Simulation summary

periclase (MgO), C_O, N↑ − N↓ equivalent to 1 μB at q = +3 and 2 μB at q = +2, higher-lying local minimum at q = +2; HISS + one-dimensional multiphonon theory with HSE06 coupling (remark: it has rearranged away from the named sites; one charge is never the lowest (negative U); from an extrapolated curve; such values missed their lab check badly, and real capture can be far faster); direct multiphonon capture cross-section at 300 K (electron capture at charge +3): 7e-16 cm²
gaseous CF3OCHF2, name: difluoromethyl trifluoromethyl ether; binary-encounter-Bethe (BEB) theory on G0W0 levels//ωB97X-D3(BJ) (remark: not checked against measurements); electron-impact ionization rate coefficient (Maxwellian electrons, kT = 2 eV): 1.8e-17 m³/s; electron-impact ionization rate coefficient (Maxwellian electrons, kT = 3 eV): 3.4e-16 m³/s; electron-impact ionization rate coefficient (Maxwellian electrons, kT = 5 eV): 4.3e-15 m³/s; electron-impact ionization rate coefficient (Maxwellian electrons, kT = 10 eV): 3.8e-14 m³/s